Computed values

According to DFT-r2SCAN, Al(SO4)F (C2/c) (at 300 K) has an a-axis lattice thermal conductivity of 7.3 W m⁻¹ K⁻¹, a phonon thermal conductivity along b of 7.1 W m⁻¹ K⁻¹ and a lattice thermal conductivity along the c axis of 8.5 W m⁻¹ K⁻¹.
At the r²SCAN+U level, CaNiRuO₆ (C2, monoclinic) (300 K) shows a lattice heat conductivity of 5.0 W m⁻¹ K⁻¹, a κL (isotopically pure) of 5.0 W m⁻¹ K⁻¹, a lattice thermal conductivity at a grain size of 100 nm of 3.8 W m⁻¹ K⁻¹, a lattice component of thermal diffusivity of 1.9 mm²/s, a volumetric specific heat at constant volume of 2.60 MJ/(m³ K) and an anharmonic phonon line width in % of frequency (heat-capacity-weighted average) of 2.1.
At the DFT-r2SCAN level, Zn2Al2S5 (P21) (at 600 K) shows a lattice heat conductivity of 4.1 W m⁻¹ K⁻¹, a κL (isotopically pure) of 4.1 W m⁻¹ K⁻¹, a lattice thermal conductivity at a grain size of 100 nm of 2.2 W m⁻¹ K⁻¹, a lattice component of thermal diffusivity of 2.1 mm²/s, a volumetric specific heat at constant volume of 1.92 MJ/(m³ K) and an anharmonic phonon line width in % of frequency (heat-capacity-weighted average) of 2.6.
According to r²SCAN+rVV10, aluminium monoselenide (AlSe) (C2/m, monoclinic) (600 K) has a lattice heat conductivity of 3.4 W m⁻¹ K⁻¹, a κL (isotopically pure) of 3.4 W m⁻¹ K⁻¹, a lattice thermal conductivity at a grain size of 100 nm of 2.5 W m⁻¹ K⁻¹, a lattice component of thermal diffusivity of 2.1 mm²/s, a volumetric specific heat at constant volume of 1.60 MJ/(m³ K) and an anharmonic phonon line width in % of frequency (heat-capacity-weighted average) of 2.0.
According to r²SCAN+U, Tl₂Nb₆VCl₁₈ (R-3, rhombohedral) (600 K) has an a-axis lattice thermal conductivity of 0.28 W m⁻¹ K⁻¹, a phonon thermal conductivity along b of 0.28 W m⁻¹ K⁻¹ and a lattice thermal conductivity along the c axis of 0.35 W m⁻¹ K⁻¹.
According to DFT-r2SCAN, ordered NiGe₀.₁₂₅Si₀.₈₇₅ (P-1, triclinic) (600 K) (remark: metallic, and in good metals electrons carry most of the heat; the lattice part leaves out scattering by electrons, so may be too high) has a lattice heat conductivity of 3.8 W m⁻¹ K⁻¹, a κL (isotopically pure) of 3.8 W m⁻¹ K⁻¹, a lattice thermal conductivity at a grain size of 100 nm of 3.1 W m⁻¹ K⁻¹, a lattice component of thermal diffusivity of 1.1 mm²/s, a volumetric specific heat at constant volume of 3.32 MJ/(m³ K) and an anharmonic phonon line width in % of frequency (heat-capacity-weighted average) of 2.4.
According to r²SCAN+rVV10, BiGaAlSe4 (P4/nnc) (at 300 K) has an a-axis lattice thermal conductivity of 2.4 W m⁻¹ K⁻¹, a phonon thermal conductivity along b of 2.4 W m⁻¹ K⁻¹ and a lattice thermal conductivity along the c axis of 4.6 W m⁻¹ K⁻¹.
At the r²SCAN+rVV10 level, AgIn₂PSe₂ (I-4m2, tetragonal) (300 K) shows an a-axis lattice thermal conductivity of 1.6 W m⁻¹ K⁻¹, a phonon thermal conductivity along b of 1.6 W m⁻¹ K⁻¹ and a lattice thermal conductivity along the c axis of 0.56 W m⁻¹ K⁻¹.
At the DFT-r2SCAN level, cubic pyrochlore calcium pyrotantalate (300 K) shows a lattice heat conductivity of 3.4 W m⁻¹ K⁻¹, a κL (isotopically pure) of 3.4 W m⁻¹ K⁻¹, a lattice thermal conductivity at a grain size of 100 nm of 2.8 W m⁻¹ K⁻¹, a lattice component of thermal diffusivity of 1.3 mm²/s, a volumetric specific heat at constant volume of 2.52 MJ/(m³ K) and an anharmonic phonon line width in % of frequency (heat-capacity-weighted average) of 3.7.
According to r²SCAN+rVV10, Ca₆S₅ (C2/m, monoclinic) (300 K) has an a-axis lattice thermal conductivity of 12 W m⁻¹ K⁻¹, a phonon thermal conductivity along b of 11 W m⁻¹ K⁻¹ and a lattice thermal conductivity along the c axis of 12 W m⁻¹ K⁻¹.
According to r²SCAN+U, NiSnTeO₆ (P-31c, trigonal) (600 K) has a lattice heat conductivity of 11 W m⁻¹ K⁻¹, a κL (isotopically pure) of 11 W m⁻¹ K⁻¹, a lattice thermal conductivity at a grain size of 100 nm of 6.9 W m⁻¹ K⁻¹, a lattice component of thermal diffusivity of 3.2 mm²/s, a volumetric specific heat at constant volume of 3.44 MJ/(m³ K) and an anharmonic phonon line width in % of frequency (heat-capacity-weighted average) of 1.8.
At the r²SCAN+U level, SnGeVO6 (P42nm) (at 600 K) shows an a-axis lattice thermal conductivity of 7.0 W m⁻¹ K⁻¹, a phonon thermal conductivity along b of 7.0 W m⁻¹ K⁻¹ and a lattice thermal conductivity along the c axis of 8.5 W m⁻¹ K⁻¹.